Calculated properties

N12 gives a neutral Sn interstitial in Sn₃ZrSSe₇ [P1] (24 atoms per supercell) a computed gap between the highest occupied and lowest unoccupied levels of 0.000 eV.